{"formula": "orthorhombic Ni2PtNpO8", "sg": "Cmmm", "xc": "r2SCAN+U", "magnetisation [T]": 0.43, "spin polarisation at Fermi level [%]": 100}
{"formula": "orthorhombic In3PS3", "sg": "Pmn21", "xc": "r2SCAN+rVV10", "nearest neighbours (In–S) [Å]": 2.40, "nearest neighbours (In–P) [Å]": 2.51}
{"formula": "tetragonal CoPt12Zn3", "sg": "P4/mmm", "xc": "DFT (r2SCAN)", "field gradient Vzz (Co) [×10²¹ V/m²]": -2.73, "field gradient's asymmetry (Co)": 0.00, "quadrupole coupling size (Co) [MHz]": 27.8, "highest NQR line (Co) [MHz]": 5.95}
{"formula": "hexagonal Tl5Mg3Br12", "sg": "P-62m", "xc": "r2SCAN+rVV10", "field gradient Vzz (Mg) [×10²¹ V/m²]": -0.25, "field gradient's asymmetry (Mg)": 0.40, "quadrupole coupling size (Mg) [MHz]": 1.20, "highest NQR line (Mg) [MHz]": 0.350}
{"formula": "CuAl(SO4)2", "sg": "C2/m", "xc": "DFT (r2SCAN)", "field gradient Vzz (Cu) [×10²¹ V/m²]": -7.64, "field gradient's asymmetry (Cu)": 0.22, "quadrupole coupling size (Cu) [MHz]": 40.6, "highest NQR line (Cu) [MHz]": 20.5, "field gradient Vzz (Al) [×10²¹ V/m²]": 0.44, "field gradient's asymmetry (Al)": 0.01}
{"formula": "tetragonal UNBr", "sg": "P4/nmm", "xc": "r2SCAN+rVV10", "elastic constant (C11) [GPa]": 175, "elastic constant (C12) [GPa]": 62.1, "elastic constant (C13) [GPa]": 36.9, "elastic constant (C33) [GPa]": 27.9, "elastic constant (C44) [GPa]": 37.2, "elastic constant (C66) [GPa]": 93.0}
{"formula": "C4H14ClErO9", "sg": "C2/c", "xc": "r2SCAN+rVV10", "mean Bader charge (Er) [e]": 2.33, "mean Bader charge (H) [e]": 0.47, "mean Bader charge (C) [e]": 0.85, "mean Bader charge (O) [e]": -1.28, "mean Bader charge (Cl) [e]": -0.74}
{"formula": "orthorhombic Rh5ZnB2", "sg": "Immm", "xc": "DFT (r2SCAN)", "electrons per atom (filled shells, Rh 4d)": 8.2, "band centre from the Fermi level (filled shells, Rh 4d) [eV]": -3.00, "electrons per atom (filled shells, Zn 3d)": 10, "band centre from the Fermi level (filled shells, Zn 3d) [eV]": -6.98, "electrons per atom (filled shells, B 2p)": 2.3, "band centre from the Fermi level (filled shells, B 2p) [eV]": -4.75}
{"formula": "tetragonal ordered CaIn0.5Ga3.5", "sg": "P-4m2", "xc": "DFT (r2SCAN)", "interband ε2 (3 eV)": 22, "interband ε2 (5 eV)": 5.0}
{"formula": "orthorhombic MnRu5Al6", "sg": "Immm", "xc": "DFT (r2SCAN)", "bulk modulus [GPa]": 195}
{"formula": "orthorhombic MnAu5Ga", "sg": "Cmcm", "xc": "DFT (r2SCAN)", "volume [Å³/atom]": 17.7}
{"formula": "AgZn2GaSe4", "sg": "Pm", "xc": "DFT (r2SCAN)", "mean Bader basin volume (Ag) [Å³]": 22.8, "mean Bader basin volume (Zn) [Å³]": 15.0, "mean Bader basin volume (Ga) [Å³]": 15.3, "mean Bader basin volume (Se) [Å³]": 31.0}